1. YMo2Fe2 [I4/mmm]: DFT-r2SCAN ε″ (interband, 3 eV) 22, ε″ (interband, 5 eV) 12